Computed values

Within r2SCAN+rVV10, ZnTl2Br4 (P2_1/m, #11) is found to have a shear modulus of 5 GPa and a Young's modulus of 15 GPa. PdHf (Pm-3m, #221) was studied in r2SCAN meta-GGA, where its shear modulus equals 29 GPa and its Young's modulus equals 81 GPa.